1. free-standing (100) slab of nonpolar orthorhombic (Pbcn) Hf0.5Zr0.5O2 with 6 cation layers, Miller indices referred to a 4.9 × 5.7 × 5.2 Å cell, alternating Hf and Zr planes, under -3% biaxial strain, clean surfaces: r²SCAN+rVV10 (remark: not checked against measurements; it may have no barrier to the lower form; only metastable; the k-mesh can miss a band edge) χ (from bulk CBM, face with higher E_vac) 2.82 eV, electron affinity (EA) based on the bulk conduction band edge, on the side where the vacuum level is lower 2.56 eV
2. free-standing θ-Al2O3(-201) slab (C2/m) with 4 cation layers, pristine surface, indexed using lattice parameters 11.8, 2.9 and 5.6 Å: one-shot HSE06 on r²SCAN+rVV10 orbitals and geometries (remark: not checked against measurements; the k-mesh can miss a band edge) mean electron affinity χ of the two faces, referenced to the bulk conduction band minimum 2.16 eV